DFT results

MACE-MPA-0 (machine-learned potential) run on Cu2GaO4V in P-6m2, hexagonal (remark: without LO-TO splitting) finished: maximum zone-center phonon frequency (no LO-TO splitting) = 653 cm-1
MACE-MPA-0 (machine-learned potential) run on Lu4Co2Sn5 in C2/m (remark: without LO-TO splitting) finished: maximum zone-center phonon frequency (no LO-TO splitting) = 235 cm-1